Calculated properties

According to r2SCAN, the (0001) facet of Ni4In2RhSbO12 [#146] (slab: large) has a r²SCAN adsorption energy of OOH of 4.02 eV.